Simulation summary

Pt2SeS (P4_2, #77) by GFN1-xTB (tight binding) -> energy of mixing ΔE_mix (reference states: PtS and PtSe, both in space group P42/m) 11.45 meV/atom